According to OFR2, a neutral vacancy on the hydrogen sublattice (V_{H}) in orthorhombic AsF6H2LiO (space group Imma) (calculated in a cell of 44 atoms) (remark: doubtful: differences from other cells or methods may come from unequal k-meshes, smearings or other settings) has a largest single-site spin moment (m_max) of 0.773 μB.
At the HISS level, the (100) surface of tetragonal As4SiSnZn2 (space group I-42m) (film thickness 11.4 Å) shows an electron affinity of 4.66 eV.